Simulation summary

At the vdW-DF2 level, MeCHO adsorbed on bare TiN(100) (coverage 0.86 per nm², intact) shows a shortest O(adsorbate)-Ti(surface) bond length of 1.85 Å.